Crystal & Space group & System & Method & Remark & Result & lab value \\
\hline
hafnium tin oxide (HfSnO$_4$) & P$\bar{3}$m1 & - & DFT (r2SCAN) & - & volume 29 Å³/atom & - \\
Ge1 N3 P1 & Amm2 & - & PBE+D3(BJ) & - & computed smallest direct gap 1.155 eV & - \\
Sb1 Se5 Ta1 & I4mm & - & DFT (PBE) & - & density 3.515 g/cm³; mean distance to the nearest neighbour 2.510 Å; lattice constant a 6.611 Å; lattice constant c 15.08 Å; mean distance from the Se site to its 2 nearest neighbours 2.664 Å & - \\
tetragonal PbTiO$_3$ & P4mm & -2.4% isotropic strain within the (110) plane & DFT (PBE) & - & computed smallest direct gap 2.859 eV & - \\
double perovskite Cs$_2$NaScBr$_6$ & - & - & DFT (PBE) & - & computed smallest direct gap 3.113 eV & - \\
GeSe & - & sheet, +3.2% biaxial strain in its plane & DFT (PBEsol) & - & hole mass (harmonic mean over directions) 0.262 m_e; energy relative to the unstrained cell 15.31 meV/atom; mean in-plane stress, positive in tension 1.757 N/m & - \\
ordered FeS$_{0.5}$Se$_{0.5}$ & P$\bar{6}$m2 & - & r²SCAN+rVV10 & - & formation energy 0.0 eV/atom & - \\
ordered PbZr$_{0.5}$Hf$_{0.5}$O$_3$ & P4/mmm & - & DFT (PBE) & doubtful & electron effective mass 0.28 m_e & - \\
Re1 S4 Se4 V3 & P$\bar{6}$m2 & - & r²SCAN+rVV10 & - & computed band gap 0.0 eV & - \\
barium tin oxide (Ba$_2$SnO$_4$) & Pnma & at 6 GPa & DFT (PBEsol) & - & lattice constant a 7.598 Å; lattice constant b 5.914 Å; lattice constant c 10.52 Å; density 6.426 g/cm³; mean distance to the nearest neighbour 2.093 Å; mean distance from the Sn site to its 4 nearest neighbours 1.941 Å & Ba2SnO4 (I4/mmm): density = 6.4 g/cm³ (nanostructure, experimental, nanocrystalline powder, hydrostatic in toluene) \\
iron thallium selenide (Fe$_3$TlSe$_3$) & P6$_3$/m & without spin polarization & DFT (LDA) & - & density of states within about 0.4 eV of the Fermi level 1.304 states/eV per atom & - \\
tetragonal GeS$_2$ & I$\bar{4}$2d & (110)-plane biaxial strain: -1.5%, cell clamped out of plane & PBE+D3(BJ) & - & electron effective mass 0.65 m_e & - \\